DFT-PBE run on CsBSe₃ (P2₁/c, monoclinic), (001) facet, 12.2 Å film finished: mean distance to the nearest neighbour = 2.370 Å, distance between the film's outermost nuclei = 12.17 Å, shortest distance between two atoms = 1.885 Å
DFT-PBE run on AlAgSSe (Cc, monoclinic), (010) facet, 8.3 Å film finished: mean distance to the nearest neighbour = 2.372 Å, distance between the film's outermost nuclei = 7.426 Å, shortest distance between two atoms = 2.263 Å
DFT-PBE run on marcasite-type RuSb₂ (Pnnm, orthorhombic), (100) facet, 9.0 Å film finished: mean distance to the nearest neighbour = 2.592 Å, distance between the film's outermost nuclei = 8.269 Å, shortest distance between two atoms = 2.563 Å
DFT-PBEsol run on intermetallic Co₃Al₄ (C2/m, monoclinic), (001) facet, 9.0 Å film finished: mean distance to the nearest neighbour = 2.363 Å, distance between the film's outermost nuclei = 7.411 Å, shortest distance between two atoms = 2.338 Å
DFT-PBE run on TeSe (C2, monoclinic), (100) facet, 16.5 Å film finished: mean distance to the nearest neighbour = 2.561 Å, distance between the film's outermost nuclei = 14.82 Å, shortest distance between two atoms = 2.467 Å
DFT-PBE run on potassium sodium aluminum arsenide (K₂NaAlAs₂) (Ibam, orthorhombic), (010) facet, 15.1 Å film finished: mean distance to the nearest neighbour = 2.880 Å, distance between the film's outermost nuclei = 12.81 Å, shortest distance between two atoms = 2.558 Å
DFT-PBEsol run on HfTa2Ge2Si4, (001) film, about 13 Å thick (on the ordered crystal's own axes), with Ti for the outermost Si finished: mean distance to the nearest neighbour = 2.628 Å, height between the outermost atoms = 11.76 Å, distance from a replaced site to the nearest atom of the rest of the film = 2.737 Å
DFT-PBEsol run on magnesium cadmium zinc oxide (MgCdZn₂O₄) (P3m1, trigonal), (112̄0) facet, 5.0 Å film finished: mean distance to the nearest neighbour = 1.930 Å, distance between the film's outermost nuclei = 3.706 Å, shortest distance between two atoms = 1.850 Å
DFT-PBE run on tin germanide (Sn₄Ge₃) (C2/m, monoclinic), (001) facet, 18.5 Å film finished: mean distance to the nearest neighbour = 2.868 Å, distance between the film's outermost nuclei = 16.24 Å, shortest distance between two atoms = 2.737 Å
DFT-PBE run on nickel silicide (Ni₂Si) (Pnma, orthorhombic), (100) facet, 10.0 Å film finished: mean distance to the nearest neighbour = 2.312 Å, distance between the film's outermost nuclei = 9.190 Å, shortest distance between two atoms = 2.276 Å
DFT-PBEsol run on Heusler InCu₂Lu (Fm3̄m, cubic), (110) facet, 6.8 Å film finished: mean distance to the nearest neighbour = 2.741 Å, distance between the film's outermost nuclei = 4.725 Å, shortest distance between two atoms = 2.719 Å
DFT-PBE run on TaAl (Cmmm), (010) surface, 19.0 Å film finished: mean distance to the nearest neighbour = 2.805 Å, distance between the film's outermost nuclei = 16.83 Å, shortest distance between two atoms = 2.747 Å
DFT-PBEsol run on lanthanum aluminum iodide (La₂Al₂I) (P6₃/mmc, hexagonal), (112̄0) facet, 4.4 Å film finished: mean distance to the nearest neighbour = 2.927 Å, distance between the film's outermost nuclei = 2.280 Å, shortest distance between two atoms = 2.577 Å
DFT-PBEsol run on low quartz (SiO₂), (0001) facet, 5.5 Å film finished: mean distance to the nearest neighbour = 1.576 Å, distance between the film's outermost nuclei = 4.484 Å, shortest distance between two atoms = 1.521 Å
DFT-PBE run on PbK₂SiTe₄ (C2/m, monoclinic), (010) facet, 10.5 Å film finished: mean distance to the nearest neighbour = 2.943 Å, distance between the film's outermost nuclei = 9.736 Å, shortest distance between two atoms = 2.495 Å
DFT-PBEsol run on vanadium tantalum oxide (VTaO₄) (I4̄m2, tetragonal), (100) facet, 3.9 Å film finished: mean distance to the nearest neighbour = 1.893 Å, distance between the film's outermost nuclei = 2.651 Å, shortest distance between two atoms = 1.818 Å
DFT-PBE run on potassium manganese sulfide (KMnS₂) (C2/c, monoclinic), (001) facet, 7.3 Å film finished: mean distance to the nearest neighbour = 2.455 Å, distance between the film's outermost nuclei = 6.516 Å, shortest distance between two atoms = 2.110 Å
DFT-PBE run on epsilon-TaN (P6̄2m, hexagonal), (101̄0) facet, 15.1 Å film finished: mean distance to the nearest neighbour = 2.047 Å, distance between the film's outermost nuclei = 13.57 Å, shortest distance between two atoms = 1.927 Å
DFT-PBEsol run on NiCu2Al (F-43m), (110) surface, 10.1 Å film finished: mean distance to the nearest neighbour = 2.430 Å, distance between the film's outermost nuclei = 8.247 Å, shortest distance between two atoms = 2.390 Å
DFT-PBE run on SrPb (Cmcm), (010) surface, 18.6 Å film finished: mean distance to the nearest neighbour = 3.339 Å, distance between the film's outermost nuclei = 15.47 Å, shortest distance between two atoms = 3.158 Å
DFT-r2SCAN run on Pb3SSe2 (Immm), (010) surface, 9.1 Å film finished: mean distance to the nearest neighbour = 2.952 Å, distance between the film's outermost nuclei = 6.033 Å, shortest distance between two atoms = 2.868 Å
DFT-r2SCAN run on indium gallium aluminum antimonide (InGa₂AlSb₄) (R3m, rhombohedral), (112̄0) facet, 6.6 Å film finished: mean distance to the nearest neighbour = 2.675 Å, distance between the film's outermost nuclei = 5.224 Å, shortest distance between two atoms = 2.633 Å
DFT-PBEsol run on NbTi (Cmmm), (100) surface, 6.4 Å film finished: mean distance to the nearest neighbour = 2.732 Å, distance between the film's outermost nuclei = 4.635 Å, shortest distance between two atoms = 2.724 Å
DFT-PBEsol run on platinum nickel silicide (PtNiSi₂), (110)-oriented film, about 9 Å thick, with Co for the outermost Ni finished: mean distance to the nearest neighbour = 2.320 Å, height between the outermost atoms = 7.098 Å, distance from a replaced site to the nearest atom of the rest of the film = 2.217 Å
DFT-PBE run on Ga3PAsSb (Imm2), (100) surface, 6.2 Å film finished: mean distance to the nearest neighbour = 2.474 Å, distance between the film's outermost nuclei = 4.915 Å, shortest distance between two atoms = 2.386 Å
DFT-PBEsol run on Zn₂AsI (P3m1, trigonal), (112̄0) facet, 8.3 Å film finished: mean distance to the nearest neighbour = 2.442 Å, distance between the film's outermost nuclei = 7.005 Å, shortest distance between two atoms = 2.326 Å
DFT-PBEsol run on Ni₂GeSi (Pmc2₁, orthorhombic), (010) facet, 5.7 Å film finished: mean distance to the nearest neighbour = 2.260 Å, distance between the film's outermost nuclei = 4.197 Å, shortest distance between two atoms = 2.216 Å
DFT-PBEsol run on potassium iridium oxide (K₄IrO₄) (I4/m, tetragonal), (100) facet, 7.8 Å film finished: mean distance to the nearest neighbour = 2.234 Å, distance between the film's outermost nuclei = 7.877 Å, shortest distance between two atoms = 1.899 Å
DFT-PBEsol run on half-Heusler TiNiSn (F-43m), (110) surface, 10.4 Å film finished: mean distance to the nearest neighbour = 2.476 Å, distance between the film's outermost nuclei = 8.605 Å, shortest distance between two atoms = 2.377 Å
DFT-PBEsol run on rhombohedral Al₄C₃, (112̄0) facet, 5.0 Å film finished: mean distance to the nearest neighbour = 1.953 Å, distance between the film's outermost nuclei = 3.527 Å, shortest distance between two atoms = 1.925 Å
rev-vdW-DF2 run on PtAsF (P3m1, trigonal), freestanding sheet, 1 layer finished: mean distance to the nearest neighbour = 2.354 Å, height between the outermost atoms = 2.577 Å, lattice constant a = 3.438 Å
DFT-PBEsol run on B2 AlIr (Pm3̄m, cubic), (110) facet, 10.6 Å film finished: mean distance to the nearest neighbour = 2.539 Å, distance between the film's outermost nuclei = 8.713 Å, shortest distance between two atoms = 2.486 Å